DFT results

r2SCAN+rVV10 gives S substituting for O (next to 6 Ba) in Ba3NiO5 in I4/mcm (1 in 20) an average DOS within approximately ±0.4 eV of the Fermi level of 0.463 states/eV per atom, a near-EF spin polarization of -53.87 %, a total magnetic moment per cell of 15.98 Bohr magnetons and a largest atomic spin magnetic moment of 1.992 Bohr magnetons.
GGA-PBEsol predicts that a neutral Ge vacancy (next to 4 Ge) in Ge3Si2 in I41/amd (30-atom cell, Si-rich) has an E_f of 2.6 eV.
HSE gives a P substitutional on O (next to 2 Ba and 2 La) in BaLa2O4 in Cmcm (6.25% P-doped) a theoretical E_gap (HOMO-LUMO) of 1.214 eV, a total magnetic moment per cell of 1 Bohr magnetons and a largest atomic spin magnetic moment of 0.608 Bohr magnetons.
HSE gives the (110) surface of Zr2ZnIn in P4/mmm (8.6 Å film) a theoretical energy band gap of 0.0 eV.